DFT results

According to DFT (r2SCAN), an In atom (with a share of the trapped electrons; neighbours O at 2.11, 2.13 and 2.25 Å; nearest metal In at 2.80 Å; 1.73 Å from the defect) at an O vacancy (charge 0; the missing O was bonded to 3 In; nearest metals In at 1.7 Å, In at 2.3 Å, In at 2.5 Å, In at 3.0 Å and In at 3.2 Å) in amorphous InZnO_x (In/Zn = 2/1) (remark: not checked against measurements; a learned potential made the glass; the structure isn't a minimum in HSE06; with the core hole its sign may differ) has an initial-state In 1s core-level shift (CLS) from the mean In binding energy in the defect-free film of 0.57 eV and an initial-state chemical shift of the In 1s XPS binding energy from the same atom's defect-free value of 0.46 eV.
According to DFT (r2SCAN), an In atom (with a share of the trapped electrons; neighbours O at 2.14, 2.20, 2.25, 2.26 and 2.27 Å; nearest metal Ga at 2.81 Å; 2.0 Å from the defect) at an O vacancy with one H 3.9 Å away (charge -1; as H on metal; the missing O was bonded to 1 In, 2 Ga and 1 Zn; the metals nearest to the vacant site are Ga at 1.8 Å, In at 2.0 Å, In at 2.2 Å, Zn at 2.5 Å and In at 3.2 Å) in amorphous In-Ga-Zn-O (In:Ga:Zn = 1:2:1) (remark: not checked against measurements; a learned potential made the glass; the structure isn't a minimum in HSE06; metals trap two of the electrons, and in HSE06 such forms are almost never as stable as charge +1; without the cell's charged background, about 0.2 eV higher per unit of positive charge; with the core hole its sign may differ) has an initial-state In 1s core-level shift (CLS) from the mean In binding energy in the defect-free film of -0.04 eV and an initial-state chemical shift of the In 1s XPS binding energy from the same atom's defect-free value of 0.22 eV.
According to DFT (r2SCAN), an In atom (bonded to 6 O; 3.89 Å from the defect) at an O vacancy holding one H (charge +1; as H on metal; the missing O was bonded to 1 In, 2 Ga and 1 Zn; nearest metals Ga at 1.8 Å, Zn at 2.2 Å, In at 2.4 Å, Ga at 3.1 Å and Zn at 3.5 Å) in amorphous In-Ga-Zn-O (In:Ga:Zn = 2:3:1) (remark: not checked against measurements; a learned potential made the glass; includes a lasting rearrangement of the glass; without the cell's charged background, about 0.2 eV higher per unit of positive charge; with the core hole its sign may differ) has an initial-state In 1s core-level shift (CLS) from the mean In binding energy in the defect-free film of -0.38 eV and an initial-state chemical shift of the In 1s XPS binding energy from the same atom's defect-free value of -0.12 eV.
At the DFT (r2SCAN) level, an In atom (with a share of the trapped electrons; neighbours O at 2.01, 2.15, 2.17 and 2.36 Å; nearest metal Ga at 2.63 Å; 1.63 Å from the defect) at an O vacancy with one H 4.0 Å away (charge -1; as H on metal; the missing O was bonded to 2 In and 2 Zn; the metals nearest to the vacant site are Ga at 1.6 Å, In at 1.6 Å, Zn at 2.1 Å, Ga at 3.2 Å and Zn at 3.4 Å) in amorphous In-Ga-Zn-O (In:Ga:Zn = 3:1:1) (remark: not checked against measurements; a learned potential made the glass; it may ionize in a larger cell; metals trap two of the electrons, and in HSE06 such forms are almost never as stable as charge +1; without the cell's charged background, about 0.2 eV higher per unit of positive charge; with the core hole its sign may differ) shows an initial-state In 1s core-level shift (CLS) from the mean In binding energy in the defect-free film of -0.33 eV and an initial-state chemical shift of the In 1s XPS binding energy from the same atom's defect-free value of -0.30 eV.
According to DFT (r2SCAN), an In atom (bonded to 5 O; 3.72 Å from the defect) at an O vacancy (charge +2; the missing O was bonded to 3 In; nearest metals In at 2.5 Å, In at 2.6 Å, In at 2.6 Å, In at 3.4 Å and In at 3.4 Å) in amorphous In-Zn oxide (In:Zn = 5:1) (remark: not checked against measurements; a learned potential made the glass; without the cell's charged background, about 0.2 eV higher per unit of positive charge; with the core hole its sign may differ) has an initial-state In 1s core-level shift (CLS) from the mean In binding energy in the defect-free film of 0.27 eV and an initial-state chemical shift of the In 1s XPS binding energy from the same atom's defect-free value of 0.37 eV.
At the DFT (r2SCAN) level, an In atom (bonded to 6 O; 2.37 Å from the defect) at interstitial H (charge +1; as a hydroxyl; nearest metals In at 2.4 Å, In at 2.4 Å, Ga at 2.4 Å, Zn at 2.6 Å and Zn at 3.2 Å) in amorphous In-Ga-Zn-O (In:Ga:Zn = 3:1:2) (remark: not checked against measurements; a learned potential made the glass; without the cell's charged background, about 0.2 eV higher per unit of positive charge; with the core hole its sign may differ) shows an initial-state In 1s core-level shift (CLS) from the mean In binding energy in the defect-free film of -0.43 eV and an initial-state chemical shift of the In 1s XPS binding energy from the same atom's defect-free value of 0.05 eV.
At the DFT (r2SCAN) level, an In atom (bonded to 5 O; 2.96 Å from the defect) at interstitial H (charge +1; as a hydroxyl; nearest metals Zn at 2.5 Å, In at 2.8 Å, In at 2.9 Å, In at 3.0 Å and In at 3.0 Å) in amorphous In-Ga-Zn-O (In:Ga:Zn = 10:1:1) (remark: not checked against measurements; a learned potential made the glass; the structure isn't a minimum in HSE06; includes a lasting rearrangement of the glass; without the cell's charged background, about 0.2 eV higher per unit of positive charge; with the core hole its sign may differ) shows an initial-state In 1s core-level shift (CLS) from the mean In binding energy in the defect-free film of -0.20 eV and an initial-state chemical shift of the In 1s XPS binding energy from the same atom's defect-free value of 0.10 eV.
According to DFT (r2SCAN), an In atom (bonded to 4 O and 1 H; to 5 O without the defect; 1.35 Å from the defect) at an O vacancy with one H 2.1 Å away (charge -1; as H on metal; the missing O was bonded to 2 In, 1 Ga and 1 Zn; the metals nearest to the vacant site are In at 1.3 Å, In at 2.1 Å, Ga at 2.3 Å, Zn at 2.7 Å and Ga at 3.4 Å) in amorphous InGaZnO4 (cooled at 3 K/ps) (remark: not checked against measurements; a learned potential made the glass; metals trap two of the electrons, and in HSE06 such forms are almost never as stable as charge +1; without the cell's charged background, about 0.2 eV higher per unit of positive charge; with the core hole its sign may differ) has an initial-state In 1s core-level shift (CLS) from the mean In binding energy in the defect-free film of 0.18 eV and an initial-state chemical shift of the In 1s XPS binding energy from the same atom's defect-free value of 0.18 eV.
At the DFT (r2SCAN) level, an In atom (bonded to 5 O; 3.13 Å from the defect) at interstitial H (charge -1; as H on metal; nearest metals Ga at 1.6 Å, Ga at 1.9 Å, Zn at 3.1 Å, In at 3.1 Å and Ga at 3.4 Å) in amorphous In-Ga-Zn-O (In:Ga:Zn = 2:1:2) (remark: not checked against measurements; a learned potential made the glass; usually not the lowest form at this charge; includes a lasting rearrangement of the glass; without the cell's charged background, about 0.2 eV higher per unit of positive charge; with the core hole its sign may differ) shows an initial-state In 1s core-level shift (CLS) from the mean In binding energy in the defect-free film of 0.08 eV and an initial-state chemical shift of the In 1s XPS binding energy from the same atom's defect-free value of -0.03 eV.
At the DFT (r2SCAN) level, an In atom (bonded to 6 O; 3.55 Å from the defect) at an O vacancy holding one H (charge -1; as H on metal; the missing O was bonded to 4 Zn; nearest metals Zn at 1.7 Å, Zn at 1.8 Å, Zn at 1.9 Å, Zn at 2.1 Å and Zn at 3.2 Å) in amorphous InZnO_x (In/Zn = 1/5) (remark: not checked against measurements; a learned potential made the glass; it may ionize in a larger cell; metals trap two of the electrons, and in HSE06 such forms are almost never as stable as charge +1; without the cell's charged background, about 0.2 eV higher per unit of positive charge; with the core hole its sign may differ) shows an initial-state In 1s core-level shift (CLS) from the mean In binding energy in the defect-free film of -0.48 eV and an initial-state chemical shift of the In 1s XPS binding energy from the same atom's defect-free value of 0.05 eV.
At the DFT (r2SCAN) level, an In atom (neighbours O at 2.05, 2.05, 2.15, 2.24 and 2.28 Å; nearest metal Zn at 3.06 Å) in amorphous In-Ga-Zn-O (In:Ga:Zn = 2:1:3) (defect-free, quenched sample 4) (remark: not checked against measurements; a learned potential made the glass) shows an initial-state In 1s core-level shift (CLS) from the mean In binding energy in the defect-free film of 0.17 eV.
According to DFT (r2SCAN), an In atom (bonded to 5 O; 2.62 Å from the defect) at interstitial H (charge +1; as a hydroxyl; nearest metals Zn at 2.4 Å, Zn at 2.4 Å, Zn at 2.6 Å, Zn at 2.6 Å and In at 2.6 Å) in amorphous InZnO_x (In/Zn = 1/3) (remark: not checked against measurements; a learned potential made the glass; without the cell's charged background, about 0.2 eV higher per unit of positive charge; with the core hole its sign may differ) has an initial-state In 1s core-level shift (CLS) from the mean In binding energy in the defect-free film of 0.45 eV and an initial-state chemical shift of the In 1s XPS binding energy from the same atom's defect-free value of 0.29 eV.